DFT results

Calculations on an O atom (bonded to 1 In, 1 Ga and 1 Zn; 2.76 Å from the defect) at an O vacancy holding two H (charge 0; as two H on metals; the missing O was bonded to 2 In and 1 Ga; nearest metals In at 2.0 Å, Ga at 2.0 Å, In at 2.9 Å, Ga at 3.6 Å and Ga at 3.9 Å) in amorphous InGaZnO4 (a-InGaZnO4) with HSE06 on r2SCAN geometries (remark: such values missed their lab check; a learned potential made the glass; includes a lasting rearrangement of the glass) yield a ¹⁷O quadrupole coupling constant (C_Q) of 5.21 MHz.